Calculated properties

According to rev-vdW-DF2 with spin-orbit coupling, a WS2-on-MoS2-on-WS2 trilayer whose bottom, middle and top layers occupy AbA, BcB and CaC sites (site order bottom to top, uppercase = anion, coherently strained layers) (remark: not checked against measurements) has a vacuum-aligned VBM at Γ (upper-side vacuum) of -5.552 eV, a proportion of the valence-band-edge state localised in layer 1 from the bottom of 16 %, a proportion of the valence-band-edge state localised in layer 2 from the bottom of 51 %, a proportion of the valence-band-edge state localised in layer 3 from the bottom of 34 %, a conduction-band minimum (CBM) located 0.53 of the way from Γ to K, measured from the upper-surface vacuum level of -4.488 eV and a proportion of the conduction-band-edge state localised in layer 1 from the bottom of 29 %.